- silanol-terminated SiO2 (α-cristobalite, (101) face) with 4.9 single ≡Si–OH sites per nm², surface O atom (bonded to Si, and to Si of the adsorbate; 0.1 Å above the adsorbate-free surface's top heavy atom) beside the adsorbed product of the step O-SiH2(NEt2)* + H → O-SiH2* + HNEt2 (earlier: SiH2(NEt2)2 binds at O-H and loses NEt2 as HNEt2), coverage 0.61 per nm²: HSE06 ΔSCF on r2SCAN+rVV10 geometries (remark: its lab check passed, but had no case like this; the product may have lower forms) O 1s BE (vs. E_vac of the adsorbate-free surface, one-point calibration to experiment) 538.01 eV, ΔBE(O 1s) vs. the substrate peak 0.06 eV